We ran transition-state theory on r2SCAN+rVV10 (no better than guessing on published processes) on the initial uptake of tetrakis(dimethylamido)hafnium after the inhibitor acetylacetone (enol) (100 Pa; a full layer wherever it stays) on pristine W(110) against a β-Si$_3$N$_4$(0001) surface carrying 6.0 OH and 6.0 NH groups per nm² (precursor partial pressure 10 Pa) (remark: this method missed its lab check on sticking probabilities; first steps on ideal surfaces, not a film's selectivity; the slab has a lower form; this approach missed its lab check on selectivity; uptake on W(110) may be too high) and found that its base-10 logarithm of the W(110)-to-hydroxylated-Si$_3$N$_4$ uptake rate ratio at 150 °C is -21.4, its base-10 logarithm of the W(110)-to-hydroxylated-Si$_3$N$_4$ uptake rate ratio at 250 °C is -19.3 and its base-10 logarithm of the W(110)-to-hydroxylated-Si$_3$N$_4$ uptake rate ratio at 350 °C is -17.8.